Calculated properties

compound	space group	method	remark	enthalpy of mixing ΔH$_{mix}$ with respect to pure Fm-3m iridium and Fm-3m cobalt [meV per atom]
CoIr	P4/mmm	PBEsol	doubtful: the cell and its end members may not have kept one structure	13.95